Simulation summary

* LiY3MgAs4 (R3m), temperature: 300: Boltzmann equation in PET-MAD, on a structure that the potential relaxed and DFT didn't share of the lattice thermal conductivity that is tunnelling between modes at 300 K by the Boltzmann equation in a learned potential 1.52 %, share of the heat-carrying phonons' scattering that is by four-phonon collisions at 300 K by the Boltzmann equation in a learned potential 9.7 %, free path beyond which half of the heat is carried at 300 K by the Boltzmann equation in a learned potential 35.6 nm, lattice thermal conductivity along a at 300 K by the Boltzmann equation in a learned potential 9.18 W/(m K), lattice thermal conductivity along b at 300 K by the Boltzmann equation in a learned potential 9.18 W/(m K), lattice thermal conductivity along c at 300 K by the Boltzmann equation in a learned potential 6.58 W/(m K)
* CuMgCdInTe$_{4}$ (I$\bar{4}$), bands: hse06, direction: fastest, kelvin: 300, field: 100, length: 50: ensemble Monte Carlo (on r2SCAN's valleys corrected by HSE06) maximum drift velocity of electrons 1.19 10⁷ cm/s, field at which electrons reach 90% of their maximum velocity 10 kV/cm, field at the electrons' peak velocity 14 kV/cm, fall of the electrons' velocity between the field of its maximum and twice that field 23 %, drift velocity of electrons at 100 kV/cm 0.55 10⁷ cm/s, mean energy of electrons at 100 kV/cm 0.500 eV
* Cu7Ge (Pmn21): DFT (r2SCAN) density 9.06 g/cm³, energy above competing phases 4 meV/atom, cohesive energy 3.89 eV/atom, states at Fermi level 0.24 per eV per atom
* Li$_{3}$NiIr$_{5}$Zn(20$\bar{1}$) surface (Cm), nonmagnetic calculation: DFT (PBEsol) surface energy 1.88 J/m2
* Ag$_{3}$CdIn$_{4}$ (Amm2): r2SCAN+rVV10 plasma frequency along a 7.33 eV, plasma frequency along b 7.50 eV, plasma frequency along c 5.79 eV, highest plasma frequency of any direction 7.50 eV
* BeGaNS (P3m1): DFT (r2SCAN) electronic permittivity by r2SCAN 5.46
* Li$_{2}$Pd$_{2}$H$_{3}$ (P4/mmm): isotropic Eliashberg theory in PBEsol superconducting temperature by isotropic Eliashberg theory 1.3 K
* ZrRuSi (P$\bar{6}$2m): DFT (r2SCAN) formation energy -0.99 eV/atom
* MoO$_{3}$ (Pbcn): MPB, on r2SCAN with the gap of HSE06 shortest wavelength at which a waveguide's dispersion is anomalous 782 nm
* Mg(BF$_{4}$)$_{2}$(0001) surface (P$\bar{3}$m1): DFT (r2SCAN) surface energy 0.10 J/m2
* ZnGa$_{5}$O$_{8}$ (F$\bar{4}$3m): DFT (r2SCAN) bulk modulus 189 GPa
* tetragonal HfO$_{2}$: G0W0 from r2SCAN (with r2SCAN's spin-orbit coupling added) theoretical least direct gap by G0W0 with spin-orbit coupling 6.85 eV, theoretical excess of the least direct gap over the band gap by G0W0 with spin-orbit coupling 0.08 eV
* Cu$_{3}$Ta$_{7}$O$_{19}$ (P$\bar{1}$): r2SCAN+U density 8.52 g/cm³, energy above competing phases 18 meV/atom
* Rb3Ba2W2O8(AsO4) (P-1): r2SCAN0 theoretical band gap 6.33 eV
* CuNbO$_{3}$ (R3c): r2SCAN+U density 6.08 g/cm³, energy above competing phases 53 meV/atom
* V2SiO5 (Fddd): DFT (r2SCAN) formation energy -2.79 eV/atom